Calculated properties

GGA-PBE gives Na2TaNbO6 (space group Pm) (remark: doubtful: it includes the strain energy of another functional's geometry) an enthalpy of formation of -2.56 eV per atom.

MACE-MPA-0 (machine-learned potential) predicts that Cs4Cl3Br (space group Pmmm) has an enthalpy of formation of -1.98 eV per atom.

r²SCAN gives TiSi2O6 (space group C2, no. 5) an enthalpy of formation of -3.10 eV per atom.

GGA-PBEsol gives MoTaCSi (space group R3m, no. 160) an enthalpy of formation of -0.29 eV per atom.